First-principles data

Within DD-PBE0 on HSE06 geometries, a Mg substitutional on Si in 4H-SiC (4H polytype, charge -1, spin 1/2, on the quasi-cubic site of Si, about Cs symmetry, nucleus: Si with 4 C at 1.85 to 1.89 Å, 1.85 Å from the atom with the most spin, mean of 2 alike) (remark: the isotropic part lacks core polarization) is found to have an isotropic ²⁹Si hyperfine coupling a of 24.4 MHz and an axial ²⁹Si hyperfine coupling b (A∥ = a + 2b) of 0.55 MHz.

Within PBEsol on HSE06 geometries, Cr on Si's site in diamond cubic Si (Fd-3m) (charge 0, spin 1, about Td symmetry, nucleus: Si with 3 Si at 2.35 Å and 1 Cr at 2.44 Å, 2.44 Å from the atom with the most spin, mean of 4 alike) (remark: may be spin-contaminated; the isotropic part lacks core polarization) is found to have an isotropic ²⁹Si hyperfine coupling a of 52.7 MHz and an axial ²⁹Si hyperfine coupling b (A∥ = a + 2b) of 5.60 MHz.

A complex of a N substitutional on O and a Ge substitutional on Si in α-quartz SiO2 (P3221) (charge +1, spin 1, about C1 symmetry, nucleus: Si with 3 O at 1.58 Å and 1 N at 1.81 Å, 1.81 Å from the atom with the most spin) was studied in PBEsol on HSE06 geometries (remark: the isotropic part lacks core polarization), where its isotropic ²⁹Si hyperfine coupling a equals 18.9 MHz and its axial ²⁹Si hyperfine coupling b (A∥ = a + 2b) equals -0.49 MHz.

Within DD-PBE0 on HSE06 geometries, a Fe substitutional on Si in beta-Si3N4 (P63/m) (charge +1, spin 5/2, about Cs symmetry, nucleus: Si with 4 N at 1.72 to 1.74 Å, 3.03 Å from the atom with the most spin, mean of 4 alike) (remark: a state with opposed spins is lower; not HSE06's ground state; the isotropic part lacks core polarization) is found to have an isotropic ²⁹Si hyperfine coupling a of -3.01 MHz and an axial ²⁹Si hyperfine coupling b (A∥ = a + 2b) of -0.61 MHz.